First-principles data

| compound | system | theory | remark | result |
|---|---|---|---|---|
| N/Nb(110) with 19.6 N atoms nm⁻² adsorbed on the originally clean surface | reaction N(g) → N(surface), cell area 0.92 nm² | RPBE//r2SCAN+rVV10 | r2SCAN+rVV10 missed its lab check | mean reaction energy (from zero up to this coverage) -7.00 eV |
| amorphous Ga-Zn mixed oxide with a molar Ga-to-Zn ratio of 1:1 | Ga atom (bonded to 4 O at 1.81 to 1.85 Å), quenched, defect-free, sample ID 7 | r2SCAN with semicore states | such values missed their lab check; a learned potential made the glass | quadrupole coupling C_Q of ⁷¹Ga -12.5 MHz |
| amorphous mixed oxide of indium, gallium and zinc in the atomic proportions 1:3:6 | O atom (bonded to 4 Zn; 2.90 Å from the defect) at an O vacancy holding one H (charge +1; as H on metal; the missing O was bonded to 1 Ga and 2 Zn; nearest metals Zn at 1.8 Å, Ga at 1.8 Å, Ga at 2.8 Å, Zn at 2.9 Å and Zn at 3.4 Å) | DFT-r2SCAN | not checked against measurements; a learned potential made the glass; without the cell's charged background, about 0.2 eV higher per unit of positive charge; with the core hole its sign may differ | initial-state O 1s binding-energy shift (relative to its element's mean in the defect-free film) 0.13 eV; initial-state O 1s binding-energy shift (relative to the same atom without the defect) 0.13 eV |
| the reaction Si2H6* → 2 SiH3* on Co/Si-terminated CoSi(100) precovered with 2.6 acac per nm² | 1.56 nm² cell, acac: acetylacetonate | r2SCAN+rVV10//rev-vdW-DF2 | the same calculation in rev-vdW-DF2 missed its lab check on clean surfaces' barriers; the barrier may be too high, as the path starts above the reactants' lowest state; the slab's lower magnetic state isn't used | reverse activation barrier from the separately adsorbed products 1.57 eV; energy of the transition state relative to the gas-phase reactant 0.54 eV |
| monoclinic hafnium(IV) oxide | fluorine-titanium pair (F_i–Ti_Hf), charge -2, spin 1/2, about C1 symmetry, nucleus: Hf with 7 O at 2.04 to 2.25 Å, 3.47 Å from the atom with the most spin | DD-PBE0 on HSE06 geometries | hardly checked against measurements for such a metal; the isotropic part lacks core polarization | isotropic ¹⁷⁷Hf hyperfine coupling a 5.08 MHz; axial ¹⁷⁷Hf hyperfine coupling b (A∥ = a + 2b) -0.14 MHz |
| α-cristobalite SiO2(101) with 4.9 single silanols per nm², after replacing 1.2 OH per nm² by Cl | 1.63 nm² cell | RPBE//r2SCAN+rVV10 | - | shift of the vacuum level from the unmodified surface (against the potential deep in the slab) 0.18 eV |
| the gas-phase ligand exchange Ir(Me-amd)(CO)2 + AlH3 → IrH(CO)2 + AlH2(Me-amd) | Me-amd: N,N'-dimethylacetamidinate | transition-state theory with Eckart tunneling on ωB97M-V//ωB97X-D3(BJ) | not checked against measurements; in ωB97M-V at 300 °C it's limited by collisions, so only an upper bound; one step's saddle wasn't found in DFT; part of the path wasn't followed, so the barrier may be higher; overstated, as the saddle lies below the reactants; the pair may be trapped as a complex | log10 of the rate constant in cm³ molecule⁻¹ s⁻¹ (100 °C, high-pressure limit) -9.4; log10 of the rate constant in cm³ molecule⁻¹ s⁻¹ (200 °C, high-pressure limit) -9.3; log10 of the rate constant in cm³ molecule⁻¹ s⁻¹ (300 °C, high-pressure limit) -9.3; log10 of the rate constant in cm³ molecule⁻¹ s⁻¹ (400 °C, high-pressure limit) -9.2 |
| Si(110), with one H on each top Si atom | etch step (*Si)(*SiH)2SiI + HI(g) → (*SiH)2SiI2 + *SiH (HI breaking the Si-Si back bond), 1.25 nm² cell | transition-state theory on rev-vdW-DF2//r2SCAN+rVV10 | r2SCAN+rVV10 missed its lab check on barriers | log10 of the rate of crossing the barrier in s⁻¹ (from the gas at 1 Torr, per free site, 25 °C) -31.3; log10 of the rate of crossing the barrier in s⁻¹ (from the gas at 1 Torr, per free site, 250 °C) -16.5; log10 of the rate of crossing the barrier in s⁻¹ (from the gas at 1 Torr, per free site, 600 °C) -8.5; log10 of the rate constant of crossing the barrier in s⁻¹ (from the adsorbed state, 25 °C) -24.9; log10 of the rate constant of crossing the barrier in s⁻¹ (from the adsorbed state, 250 °C) -8.9 |